Calculated properties

monoclinic BaAuSbSe$_{3}$ [P2$_{1}$/m, No. 11], (010) surface plane, 6.1 Å thick / PBEsol / surface energy per unit area 0.46 J/m²